DFT results

## orthorhombic Mg2MoN4Sr (Pmn21, no. 31)
r2SCAN meta-GGA results
rms displacement of Sr along the a axis at 298 K: 0.079 Å
rms displacement u_rms of Sr along [010] at T = 298 K: 0.105 Å
square root of the c-axis mean-square displacement (MSD) of Sr at 298 K: 0.087 Å
rms displacement of Mg along the a axis at 298 K: 0.082 Å
rms displacement u_rms of Mg along [010] at T = 298 K: 0.082 Å
square root of the c-axis mean-square displacement (MSD) of Mg at 298 K: 0.083 Å

## tetragonal Li2O9S2V (I4cm, no. 108)
r2SCAN+U results
square root of the c-axis mean-square displacement (MSD) of O at 298 K: 0.159 Å
O RMS displacement ⊥ c at 298 K: 0.122 Å

## Ta3Co5B2 (P4/mbm)
r2SCAN meta-GGA results
square root of the c-axis mean-square displacement (MSD) of Ta at 298 K: 0.051 Å
Ta RMS displacement ⊥ c at 298 K: 0.054 Å
square root of the c-axis mean-square displacement (MSD) of Co at 298 K: 0.074 Å
Co RMS displacement ⊥ c at 298 K: 0.057 Å
square root of the c-axis mean-square displacement (MSD) of B at 298 K: 0.064 Å
B RMS displacement ⊥ c at 298 K: 0.078 Å

## trigonal strontium astatide (SrAt2) (P-3m1, no. 164)
r2SCAN+rVV10 results
square root of the c-axis mean-square displacement (MSD) of Sr at 298 K: 0.216 Å
Sr RMS displacement ⊥ c at 298 K: 0.153 Å
square root of the c-axis mean-square displacement (MSD) of At at 298 K: 0.170 Å
At RMS displacement ⊥ c at 298 K: 0.182 Å

## rhombohedral B6GaO12PZn3 (R3m, no. 160)
r2SCAN meta-GGA results
square root of the c-axis mean-square displacement (MSD) of Zn at 298 K: 0.072 Å
Zn RMS displacement ⊥ c at 298 K: 0.073 Å
square root of the c-axis mean-square displacement (MSD) of Ga at 298 K: 0.063 Å
Ga RMS displacement ⊥ c at 298 K: 0.064 Å
square root of the c-axis mean-square displacement (MSD) of B at 298 K: 0.060 Å
B RMS displacement ⊥ c at 298 K: 0.061 Å

## orthorhombic AsMg2N3 (Cmc21, no. 36)
r2SCAN meta-GGA results
rms displacement of Mg along the a axis at 298 K: 0.070 Å
rms displacement u_rms of Mg along [010] at T = 298 K: 0.070 Å
square root of the c-axis mean-square displacement (MSD) of Mg at 298 K: 0.082 Å
rms displacement of As along the a axis at 298 K: 0.056 Å
rms displacement u_rms of As along [010] at T = 298 K: 0.054 Å
square root of the c-axis mean-square displacement (MSD) of As at 298 K: 0.055 Å

## monoclinic MnTe3Y (P21/m, no. 11)
r2SCAN+rVV10 results
rms displacement of Y along the a axis at 298 K: 0.114 Å
rms displacement u_rms of Y along [010] at T = 298 K: 0.091 Å
square root of the c-axis mean-square displacement (MSD) of Y at 298 K: 0.099 Å
rms displacement of Mn along the a axis at 298 K: 0.109 Å
rms displacement u_rms of Mn along [010] at T = 298 K: 0.108 Å
square root of the c-axis mean-square displacement (MSD) of Mn at 298 K: 0.104 Å

## hexagonal O3VY (P63cm, no. 185)
r2SCAN+U results
square root of the c-axis mean-square displacement (MSD) of Y at 298 K: 0.066 Å
Y RMS displacement ⊥ c at 298 K: 0.060 Å
square root of the c-axis mean-square displacement (MSD) of V at 298 K: 0.055 Å
V RMS displacement ⊥ c at 298 K: 0.071 Å
square root of the c-axis mean-square displacement (MSD) of O at 298 K: 0.070 Å
O RMS displacement ⊥ c at 298 K: 0.076 Å

## tetragonal Ag6GeO8Se (I41/amd, no. 141)
r2SCAN meta-GGA results
square root of the c-axis mean-square displacement (MSD) of O at 298 K: 0.127 Å
O RMS displacement ⊥ c at 298 K: 0.120 Å

## trigonal GaGeHSr (P3m1, no. 156)
r2SCAN meta-GGA results
square root of the c-axis mean-square displacement (MSD) of Sr at 298 K: 0.107 Å
Sr RMS displacement ⊥ c at 298 K: 0.097 Å
square root of the c-axis mean-square displacement (MSD) of Ga at 298 K: 0.098 Å
Ga RMS displacement ⊥ c at 298 K: 0.089 Å
square root of the c-axis mean-square displacement (MSD) of Ge at 298 K: 0.106 Å
Ge RMS displacement ⊥ c at 298 K: 0.086 Å

## orthorhombic B14CaMg (Imma, no. 74)
r2SCAN meta-GGA results
rms displacement of B along the a axis at 298 K: 0.056 Å
rms displacement u_rms of B along [010] at T = 298 K: 0.059 Å
square root of the c-axis mean-square displacement (MSD) of B at 298 K: 0.056 Å

## trigonal Bi2S6Sr5Te2 (P-3m1, no. 164)
r2SCAN+rVV10 results
square root of the c-axis mean-square displacement (MSD) of Sr at 298 K: 0.095 Å
Sr RMS displacement ⊥ c at 298 K: 0.090 Å
square root of the c-axis mean-square displacement (MSD) of Bi at 298 K: 0.131 Å
Bi RMS displacement ⊥ c at 298 K: 0.111 Å
square root of the c-axis mean-square displacement (MSD) of Te at 298 K: 0.114 Å
Te RMS displacement ⊥ c at 298 K: 0.104 Å

## NaCuZr2F11 (P-1)
r2SCAN meta-GGA results
rms displacement of Zr along the a axis at 298 K: 0.089 Å
rms displacement u_rms of Zr along [010] at T = 298 K: 0.086 Å
square root of the c-axis mean-square displacement (MSD) of Zr at 298 K: 0.079 Å
rms displacement of F along the a axis at 298 K: 0.158 Å
rms displacement u_rms of F along [010] at T = 298 K: 0.153 Å
square root of the c-axis mean-square displacement (MSD) of F at 298 K: 0.147 Å

## monoclinic F8SbY (P21/m, no. 11)
r2SCAN meta-GGA results
rms displacement of Y along the a axis at 298 K: 0.094 Å
rms displacement u_rms of Y along [010] at T = 298 K: 0.080 Å
square root of the c-axis mean-square displacement (MSD) of Y at 298 K: 0.090 Å
rms displacement of Sb along the a axis at 298 K: 0.091 Å
rms displacement u_rms of Sb along [010] at T = 298 K: 0.089 Å
square root of the c-axis mean-square displacement (MSD) of Sb at 298 K: 0.086 Å

## BaGa2Te4 (Cccm)
r2SCAN+rVV10 results
rms displacement of Te along the a axis at 298 K: 0.119 Å
rms displacement u_rms of Te along [010] at T = 298 K: 0.123 Å
square root of the c-axis mean-square displacement (MSD) of Te at 298 K: 0.123 Å

## B19 IrW
r2SCAN meta-GGA results
rms displacement of W along the a axis at 298 K: 0.051 Å
rms displacement u_rms of W along [010] at T = 298 K: 0.048 Å
square root of the c-axis mean-square displacement (MSD) of W at 298 K: 0.046 Å
rms displacement of Ir along the a axis at 298 K: 0.048 Å
rms displacement u_rms of Ir along [010] at T = 298 K: 0.044 Å
square root of the c-axis mean-square displacement (MSD) of Ir at 298 K: 0.048 Å